ωB97X-D3(BJ) gives gaseous Cu(acac)(PH3) (name: (acetylacetonato)(phosphine)copper) a Hirshfeld charge on the Cu atom of 0.33 e, a Hirshfeld charge on the acetylacetonato ligand of -0.46 e and a Hirshfeld charge on the phosphine ligand of 0.13 e.
PBEsol predicts that monoclinic (P21/c) ZrO2 with Ce on 12.5% of the cation sites, with the dopants clustered on neighbouring sites (stress-free, Zr28Ce4O64 cell) (remark: not checked against measurements) has a calculated band gap (counting any defect levels) of 2.1 eV.
rev-vdW-DF2 predicts that the overall reaction MoI$_4$(g) + (4/3) SiH$_3$CH$_3$(g) = Mo(s) + (4/3) SiI$_3$CH$_3$(g) + 2 H$_2$(g) (remark: this method missed its lab check, putting depositions too far uphill) has an electronic reaction energy of -1.99 eV, a reaction free energy with each gas at 1 bar (200 °C) of -2.36 eV, a reaction free energy with each gas at 1 bar (300 °C) of -2.43 eV and a reaction free energy with each gas at 1 bar (400 °C) of -2.50 eV.
r2SCAN+rVV10//rev-vdW-DF2 predicts that CH$_2$CH* -> C$_2$H$_2$* + H* on PtSi(011) with Si termination, in the b < a < c setting (remark: not checked against measurements) has a reaction energy (each species adsorbed separately) of -0.20 eV.